r2SCAN+rVV10 gives Na4GaICl4 (space group #12) a mixing enthalpy with respect to C2/m Na4GaI5 and C2/m Na4GaCl5 of 27.86 meV/atom.